Simulation summary

| crystal | symmetry | system | functional | remark | substitution energy [eV] |
|---|---|---|---|---|---|
| ScPtIn2 | Cmcm | Ag substituting for In, 1 in 16 | r2SCAN+SOC | doubtful: it includes the strain energy of another functional's geometry | 0.67 |
| hexagonal nickel(II) chloride | P63mc | Te_Cl (site 2 of 2), 1 of 16 replaced | r2SCAN+rVV10 | - | 2.66 |
| La4Pt3Ag | Pmm2 | Zn substituting for Ag, 1 in 4 | r²SCAN | - | -0.10 |
| zinc blende magnesium telluride | - | Si_Te, 1 of 16 replaced | optPBE-vdW | doubtful: it includes the strain energy of another functional's geometry | 4.33 |
| orthorhombic TiCoNiCu | Pmmm | Au_Ni, 1 of 8 replaced | GGA-PBEsol | - | 0.89 |
| Cu11Al | P-62m | Pd substituting for Cu (site 4 of 4), 1 in 33 | r2SCAN+SOC | doubtful: it includes the strain energy of another functional's geometry | -0.28 |
| Bi2Sb2S3Se3 | - | P substituting for Sb (6-fold site) in a sheet, 1 in 12 | HSE | doubtful: it includes the strain energy of another functional's geometry | 0.57 |
| rhombohedral Ca4IrO6 | R-3c | Mo_Ir, 1 of 4 replaced | GGA-PBEsol | - | -4.08 |
| Sc3AlO6 | C2/m | Ti substituting for Sc (5-fold site), 1 in 12 | GGA-PBEsol | - | 2.19 |
| tetragonal CaRhGe3 | I4mm | Mg_Ca, 1 of 5 replaced | revTPSS | doubtful: it includes the strain energy of another functional's geometry | 2.06 |
| CrCuAl | P4/nmm | Zn substituting for Al, 1 in 8 | r2SCAN+SOC | - | 0.69 |
| luzonite (Cu3AsS4) | - | Ge_Cu (site 1 of 2), 1 of 12 replaced | MACE-MPA-0 (machine-learned potential) | - | 0.51 |
| monoclinic Sc3SnO | C2/m | Ti_Sn, 1 of 6 replaced | GGA-PBEsol | - | 1.47 |
| monoclinic ordered GeS0.375Te0.625 | Pm | Se_Te (site 1 of 5), 1 of 10 replaced | HSE | doubtful: it includes the strain energy of another functional's geometry | -0.20 |
| C54-titanium disilicide | - | Bi_Ti, 1 of 12 replaced | GGA-PBEsol | - | 5.85 |
| orthorhombic In4Ga3P6As | Imm2 | S_P (site 6 of 6), 1 of 12 replaced | HSE | doubtful: it includes the strain energy of another functional's geometry | 0.58 |